| Formula | Symmetry | Method | Result |
|---|---|---|---|
| Sc2Ti2CSb2 | I4/mmm | r2SCAN meta-GGA | abs(C<sub>Q</sub>) for Sb 8.54 MHz; maximum antimony nuclear quadrupole resonance (NQR) frequency 2.40 MHz |
| NaTl<sub>2</sub>GaI<sub>4</sub> | P2/m | r2SCAN+rVV10 | abs(C<sub>Q</sub>) for Ga 1.14 MHz; maximum gallium nuclear quadrupole resonance (NQR) frequency 0.573 MHz |
| Ba<sub>3</sub>Cr<sub>2</sub>SbO<sub>9</sub> | Ama2 | r2SCAN+U | abs(C<sub>Q</sub>) for Sb 17.5 MHz; maximum antimony nuclear quadrupole resonance (NQR) frequency 4.80 MHz |
| ordered Ti<sub>3</sub>Ga<sub>0.5</sub>Al<sub>0.5</sub> | P-6m2 | r2SCAN meta-GGA | abs(C<sub>Q</sub>) for Al 0.177 MHz; maximum aluminum nuclear quadrupole resonance (NQR) frequency 0.053 MHz |
| ScTiRh<sub>6</sub> | P4/mmm | r2SCAN meta-GGA | abs(C<sub>Q</sub>) for Ti 0.457 MHz; maximum titanium nuclear quadrupole resonance (NQR) frequency 0.098 MHz |
| SrCuZn | C2/m | r2SCAN meta-GGA | abs(C<sub>Q</sub>) for Cu 20.6 MHz; maximum copper nuclear quadrupole resonance (NQR) frequency 11.7 MHz; zinc electric field gradient (V<sub>zz</sub>) 3.94 ×10²¹ V/m²; EFG asymmetry parameter η at the Zn site 0.25; abs(C<sub>Q</sub>) for Zn 11.6 MHz; maximum zinc nuclear quadrupole resonance (NQR) frequency 3.44 MHz |
| SrMg<sub>5</sub>Cu<sub>2</sub> | Immm | r2SCAN meta-GGA | abs(C<sub>Q</sub>) for Cu 3.99 MHz; maximum copper nuclear quadrupole resonance (NQR) frequency 2.15 MHz |
| HfZrMoPt | P4mm | r2SCAN meta-GGA | abs(C<sub>Q</sub>) for Zr 12.1 MHz; maximum zirconium nuclear quadrupole resonance (NQR) frequency 3.63 MHz; molybdenum electric field gradient (V<sub>zz</sub>) 7.97 ×10²¹ V/m²; EFG asymmetry parameter η at the Mo site 0.00; abs(C<sub>Q</sub>) for Mo 4.24 MHz; maximum molybdenum nuclear quadrupole resonance (NQR) frequency 1.27 MHz |